| Formula | Symmetry | Functional | Result |
|---|---|---|---|
| C28H30MnN6O8S2 | P-1, #2 | r²SCAN+rVV10 | electric field gradient Vzz at Mn -1.73 ×10²¹ V/m²; ηQ(Mn) 0.99; Mn NQCC (absolute value) 13.8 MHz; highest Mn NQR frequency 3.67 MHz; electric field gradient Vzz at S 20.9 ×10²¹ V/m²; ηQ(S) 0.07 |
| Hf3AuN | Cmcm, #63 | DFT-r2SCAN | electric field gradient Vzz at N -0.42 ×10²¹ V/m²; ηQ(N) 0.27; N NQCC (absolute value) 0.208 MHz; highest N NQR frequency 0.170 MHz |